Task: estimate the r²SCAN + Boltzmann transport with a constant relaxation time result for HfMoP [P-62m] (r2SCAN structure) (remark: this method missed its lab check on Hall coefficients for a constant mean free path; the mean Hall coefficient's sign depends on the scattering that is assumed; so anisotropic that a polycrystal's value can lie far from the mean).
Answer: ordinary weak-field Hall coefficient at 295 K (negative if electron-like) (field along a) 1.57 ×10⁻¹⁰ m³/C, ordinary weak-field Hall coefficient at 295 K (negative if electron-like) (field along c) -9.79 ×10⁻¹⁰ m³/C and ordinary weak-field Hall coefficient at 295 K (negative if electron-like) (averaged over directions) -2.22 ×10⁻¹⁰ m³/C

Q: What does scalar-relativistic PBE0 give for a single gas-phase pair of neutral Li and Cd atoms (lowest electronic state found, relative to the separated-atom limit) (remark: not checked against measurements)?
A: The interaction energy (1.4 Å apart) is 7.602 eV, the interaction energy (1.5 Å apart) is 5.554 eV, the interaction energy (1.6 Å apart) is 4.092 eV, the interaction energy (1.8 Å apart) is 2.269 eV, the interaction energy (2 Å apart) is 1.125 eV and the interaction energy (2.2 Å apart) is 0.460 eV.

Q: What does rev-vdW-DF2 give for substitutional Si on one Al site 1.1 Å below the Al-terminated Al$_{3}$Ti(110) surface (remark: this method missed its lab check on pure metals)?
A: The substitution energy (Si taken from solid Si, Al returned to solid Al) is -0.19 eV and the segregation energy (from the like site 4.0 Å deep, negative if this site is favored) is 0.13 eV.

Task: estimate the HSE06 on r²SCAN geometries result for an O atom (bonded to 1 In, 1 Ga and 2 Zn; 2.64 Å from the defect) at an O vacancy holding two H (charge +2; as one H on metal and a hydroxyl; the missing O was bonded to 1 In, 1 Ga and 1 Zn; nearest metals Zn at 1.7 Å, Ga at 2.0 Å, In at 2.8 Å, Zn at 3.3 Å and Zn at 3.3 Å) in amorphous phase of In-Ga-Zn-O with 5:1:6 cation stoichiometry (remark: such values missed their lab check; a learned potential made the glass).
Answer: quadrupole coupling C_Q of ¹⁷O 3.41 MHz

Task: estimate the r²SCAN ΔSCF result for the Ge self-interstitial in zinc-blende SiGe [F$\bar{4}$3m] (an ordered alloy, charge 0, atom: Ge with 4 Si at 2.38 to 2.57 Å and 1 Ge at 2.61 Å, bonded to the defect's own Ge) (remark: such values missed their lab check; metastable, as the same atoms form a lower defect; one k-point can split like atoms by about 0.3 eV).
Answer: core-level Ge 2p binding-energy shift (relative to the perfect crystal) 0.23 eV, initial-state part of the Ge 2p shift (relative to the perfect crystal) 0.36 eV and final-state (screening) part of the Ge 2p shift (relative to the perfect crystal) -0.13 eV

Q: What does r²SCAN-D4//PBE0-D3(BJ) give for the gas-phase reaction Ir(Me-amd)3 + H2O → Ir(OH)(Me-amd)2 + HMe-amd (Me-amd: N,N'-dimethylacetamidinato) (remark: not checked against measurements)?
A: The reaction enthalpy at 298 K is 97.6 kJ/mol.

Task: estimate the r²SCAN ΔSCF on r²SCAN+rVV10 geometries result for a C atom (in C5H7O2; bonded to 3 H and C; C-C 1.49 Å) of reacted acetylacetone (enol) (split into C5H7O2 (on Al and N) and H (on N)) on pristine AlN (10$\bar{1}$0) facet (at a coverage of 1.08/nm²) (remark: not checked against measurements; other products may be lower).
Answer: core-level C 1s binding-energy shift (relative to C bonded to 3 H and C in gaseous Hacac, 1.49 Å from its heavy neighbour) -1.68 eV, initial-state part of the C 1s shift (relative to C bonded to 3 H and C in gaseous Hacac, 1.49 Å from its heavy neighbour) -0.55 eV and final-state (screening) part of the C 1s shift (relative to C bonded to 3 H and C in gaseous Hacac, 1.49 Å from its heavy neighbour) -1.13 eV

Q: What does transition-state theory on r²SCAN+rVV10 give for the reaction N-H* + Hf(NMe2)4 → N-Hf(NMe2)3* + HNMe2 (Hf(NMe2)4 = tetrakis(dimethylamido)hafnium) at a full inhibitor layer of CF3COOH (bound by CF3COOH + NH2* → C2O2F3* + NH3; 3.4 per nm²), less one molecule per cell, on amorphous Si3N4 with 4.3 NH2 and 4.3 NH per nm² (1.16 nm² cell, gas at 10 Pa) (remark: not checked against measurements; its edge-sharing tetrahedra may be unusually reactive; one patch of a glass that a learned potential made; the slab has a lower form; with estimated vibrations)?
A: The log10 of the net rate per site in s⁻¹, ignoring competing reactions (150 °C) is -4.5, the log10 of the net rate per site in s⁻¹, ignoring competing reactions (250 °C) is -4.7 and the log10 of the net rate per site in s⁻¹, ignoring competing reactions (350 °C) is -4.9.

Q: What does r²SCAN-D4//ωB97X-D3(BJ) give for the gas-phase dissociation HfCp2Cl2 → HfCp2Cl + Cl (remark: not checked against measurements)?
A: The bond dissociation energy at 0 K is 4.60 eV.

Task: estimate the HSE result for Zr-site W in Pb$_{2}$ZrTiO$_{6}$ [R3m] (μ$_{i}$ = μ$_{i}$(pure element) for every species) (remark: a hybrid suits this metal reservoir poorly; not checked against measurements).
Answer: formation energy with Fermi level in mid gap 3.35 eV, most stable charge with Fermi level in mid gap 2 e, formation energy with Fermi level at valence band top (charge +2) -0.58 eV, formation energy with Fermi level at valence band top (charge +1) 2.42 eV and formation energy with Fermi level at valence band top (charge 0) 5.69 eV

Task: estimate the B3LYP-D4/C-PCM result for the wet-etch step in which HCl in water breaks the Si-Ge bond of the SiGe cluster model Si(GeH$_{3}$)(OH)$_{2}$-GeH$_{3}$ (direct reaction with 1 M pre-associated etchant without forming an adduct, 3 extra explicit solvent waters) (remark: this method missed its lab check; ωB97M-V's barriers for Ge and SiGe are far above those from measured etch rates).
Answer: Gibbs energy rise at 25 °C (between the two points that set ωB97M-V's barrier) 106.5 kJ/mol

Task: estimate the LAK on r²SCAN geometries result for an O atom (bonded to 3 In and 1 Zn; 2.87 Å from the defect) at interstitial H (charge -1; as H on metal; nearest metals In at 1.8 Å, In at 1.9 Å, Zn at 3.1 Å, In at 3.3 Å and Ga at 3.3 Å) in amorphous phase of In-Ga-Zn-O with 4:1:1 cation stoichiometry (remark: such values missed their lab check; a learned potential made the glass; usually not the lowest form at this charge).
Answer: quadrupole coupling C_Q of ¹⁷O -1.48 MHz

Task: estimate the r²SCAN on r²SCAN+rVV10 geometries result for one CO2 molecule in hydrogenated amorphous silicon carbonitride (a-SiCN:H, 39 at.% H, Si$_{36}$N$_{22}$C$_{28}$H$_{54}$ cell) (remark: not checked against measurements; the glass is a bond-switching model; for the intact gas, which may also react with the glass).
Answer: solution energy at the lowest site (from the free gas, negative if bound, median over 5 cells) -0.18 eV

Task: estimate the r²SCAN-D4//ωB97X-D3(BJ) result for the gas-phase electron-impact dissociative ionization Ti(SiH$_{3}$)$_{4}$ + e⁻ → Ti(SiH$_{3}$)$_{3}$⁺ (rearranged) + SiH$_{3}$ + 2e⁻ (remark: not checked against measurements).
Answer: thermochemical threshold energy at 0 K 7.36 eV

Q: What does transition-state theory with Eckart tunneling on ωB97M-V//ωB97X-D3(BJ) give for the bimolecular gas-phase addition step H$_{2}$ + MoO$_{2}$Br$_{2}$ → MoH(O)(OH)Br$_{2}$ (remark: not checked against measurements; may be far slower at low pressure)?
A: The log10 of the reaction probability per collision (100 °C, high-pressure limit) is -26.6, the log10 of the reaction probability per collision (200 °C, high-pressure limit) is -22.0, the log10 of the reaction probability per collision (300 °C, high-pressure limit) is -18.9 and the log10 of the reaction probability per collision (400 °C, high-pressure limit) is -16.6.

Task: estimate the HSE06 on r²SCAN geometries result for a Zn atom (neighbours O at 1.87, 1.96, 2.02 and 2.05 Å; nearest metal Zn at 2.76 Å; 4.53 Å from the defect) at an O vacancy (charge +1; the missing O was bonded to 1 Ga and 3 Zn; nearest metals Zn at 1.6 Å, Zn at 1.9 Å, Zn at 2.2 Å, Ga at 3.2 Å and Zn at 3.2 Å) in amorphous Ga-Zn mixed oxide with a molar Ga-to-Zn ratio of 1:2 (remark: a learned potential made the glass; this form is never the stable one in HSE06).
Answer: net s spin on the atom (in its PAW sphere) 0.004 electrons, net p spin on the atom (in its PAW sphere) 0.003 electrons and net d spin on the atom (in its PAW sphere) 0.001 electrons